Calculated properties

r²SCAN ΔSCF on HSE06 geometries gives an O atom (bonded to 2 Si at 1.64 to 1.67 Å with an angle of 136°; 1.0 Å into the amorphous SiO2 from the interface at the Si face (0001) of 4H-SiC) in a stack of SiO2/4H-SiC (polar faces, model 4) (remark: atoms' shifts narrowly missed their lab check; one small model of the interface) a ΔEB(O 1s) referenced to the average line position inside the a-SiO2 layer of -0.72 eV.
HSE06 on r²SCAN+rVV10 geometries gives a superlattice of alternating rutile TiO2 and SiO2 layers in the (100) orientation (5/1 cation-plane stacking, zero stress, P2/m symmetry) (remark: not checked against measurements) a calculated VBM–CBM gap of 3.22 eV.
DD-PBE0 + transition-state theory with r²SCAN prefactors gives O-site vacancy in 2:1 In:Ga amorphous oxide (cation atomic ratio) (180-atom model no. 4) (remark: a learned potential made the glass; not checked against measurements) an Ea(D) of the defect (q = +2, 100–400 °C) of 1.49 eV and a log10 of the pre-exponential factor of the diffusion coefficient in cm²/s, q = +2, from 100 to 400 °C of -1.1.
HSE06 ΔSCF on r²SCAN+rVV10 geometries gives a Cl atom (in Cl4HOSi2; bonded to Si; one of 4 alike) of the adsorbed product of the step O-Si(SiCl3)Cl2* + H2O → O-Si(SiCl3)Cl(OH)* + HCl (earlier: Si2Cl6 binds at O-H and loses Cl as HCl; SiCl3 = trichlorosilyl) on (101)-oriented α-cristobalite SiO2 with a single-silanol surface concentration of 4.9 × 10¹⁴ cm⁻² (surface coverage 0.61 nm⁻²) (remark: not checked against measurements; the product may have lower forms) a ΔEB(Cl 2p3/2) relative to Si-bonded Cl in Si2Cl6 gas of -0.36 eV.
scalar-relativistic r²SCAN gives an isolated neutral B–Rh atom pair (ΔE = E_pair − ΣE_atom, lowest electronic state identified) (remark: not checked against measurements) an interaction energy ΔE_int at 0.9 Å of 49.11 eV, an interaction energy ΔE_int at 1 Å of 25.55 eV, an interaction energy ΔE_int at 1.1 Å of 11.94 eV, an interaction energy ΔE_int at 1.2 Å of 4.016 eV, an interaction energy ΔE_int at 1.3 Å of -0.611 eV and an interaction energy ΔE_int at 1.4 Å of -3.250 eV.
DD-RSH-CAM predicts that H on S's site in 3R-MoS2 [R3m] (on the 3a site with 3 Mo neighbours at a mean 2.40 Å) (remark: this method missed its lab check on levels) has a ZPL of the conduction-band-to-defect transition (initial charge state 0) of 0.78 eV, a Franck–Condon shift for electron capture at charge 0 of 0.09 eV, an average phonon energy for electron capture in charge state 0 of 42 meV, a lower limit of the Huang-Rhys parameter for electron capture at q = 0 of 2.1, a classical activation energy for non-radiative electron capture by a centre of charge 0 of 1.38 eV and a free-to-bound emission peak (radiative electron capture, initial q = 0) of 0.70 eV.
B2GP-PLYP-D3(BJ)//ωB97X-D3(BJ) predicts that the gas-phase dissociative electron attachment e⁻ + GaH2(OSiMe3) → GaH(OSiMe3) + H⁻ (remark: not checked against measurements) has a thermodynamic energy threshold E_thr at 0 K of 2.75 eV.
transition-state theory on r²SCAN+rVV10 gives (2,4-dimethylpentadienyl)(ethylcyclopentadienyl)ruthenium adsorbed on a full inhibitor layer of aniline (bound by aniline → C6H6N* + ½ H2; 4.5 per nm²), less one molecule per cell, on bare TiN(100) (1.78 nm² cell, gas at 10 Pa) (remark: not checked against measurements; its electronic state is in doubt; with estimated vibrations) a lg θeq for molecular adsorption at 250 °C, with no reactions considered of -8.5.
r²SCAN on r²SCAN+rVV10 geometries predicts that a surface O atom (bonded to 3 Hf, and to Hf of the adsorbate; 1.5 Å below the adsorbate-free surface's top heavy atom) beside the adsorbed product of the step O-H* + HfCl4 → O-HfCl3* + HCl on (-111)-oriented monoclinic HfO2 after surface hydroxylation (2.3 × 10¹⁴ terminal and 2.3 × 10¹⁴ bridging OH groups/cm²) (surface coverage 0.76 nm⁻²) (remark: the product may have lower forms) has a ground-state q_Bader(O) of -1.33 e and a QTAIM charge of O in the presence of the core hole, including the hole's charge of -0.82 e.
r²SCAN+rVV10//rev-vdW-DF2 gives HCl(ads) on Cl-precovered Rh(111) with an Cl areal density of 7.0 × 10^14 cm⁻² (lateral cell area: 1.01 nm²) (remark: the same calculation in rev-vdW-DF2 missed its lab check on clean surfaces; the slab's lower magnetic state isn't used; it binds differently on the clean surface) a change in adsorption energy relative to the clean surface (positive = weaker binding) of 0.19 eV.
r²SCAN+rVV10 gives the etch step *ReCl3 + *Cl → ReCl4(g) (the Re is an adatom, and takes Cl from the terrace) on Re(0001) with a terrace Cl density of 3.8 per nm² (A = 1.05 nm² per surface cell) (remark: not checked against measurements; the open-shell product is less sure) a reaction energy to the separated products of 5.66 eV and a product desorption energy from the most stable adsorption geometry found of 5.36 eV.
r²SCAN-D4//ωB97X-D3(BJ) predicts that an intermediate in the gas-phase formation of In(C2H5)(CH3)2 and Al(C2H5)2(CH3) from In(CH3)3 and Al(C2H5)3 via ligand exchange (singlet, with both the reactant and the product bonds) (remark: not checked against measurements) has a 298 K enthalpy referenced to the isolated reactants of -69.1 kJ/mol.